Calculated properties

With HSE06, we obtain for hexagonal RbAlPH [P6$_{3}$mc] (-3% (0001) biaxial strain) (remark: without LO-TO splitting) a highest zone-center phonon of 1710 cm⁻¹.
Calculations on tetragonal Be$_{2}$CuAlTe$_{4}$ [I$\bar{4}$2m] (under an applied pressure of 4.5 GPa) with HISS (remark: without LO-TO splitting) yield a highest zone-center phonon of 522 cm⁻¹.
With r2SCAN, we obtain for tetragonal Cu$_{2}$AlTlSe$_{4}$ [I$\bar{4}$] (remark: without LO-TO splitting) a highest zone-center phonon of 338 cm⁻¹.
Calculations on orthorhombic ZrSnO$_{4}$ [Cmmm] (under an applied pressure of 4 GPa) with rigid-ion Morse (force field) (remark: without LO-TO splitting) yield a highest zone-center phonon of 921 cm⁻¹.
Calculations on Eu2O2Se [P-3m1] (-3% uniaxial strain along [11-20], other dimensions held) with PBEsol (remark: without LO-TO splitting) yield a highest zone-center phonon of 409 cm⁻¹.
Calculations on TiSe [P-6m2] with rVV10 (remark: without LO-TO splitting) yield a highest zone-center phonon of 268 cm⁻¹.
With PBEsol, we obtain for GaAl2P2Sb [I-4m2] (at 2 GPa) (remark: without LO-TO splitting) a highest zone-center phonon of 423 cm⁻¹.
With N12, we obtain for trigonal Zn$_{2}$OSe [P3m1] (under an applied pressure of 1 GPa) (remark: without LO-TO splitting) a highest zone-center phonon of 482 cm⁻¹.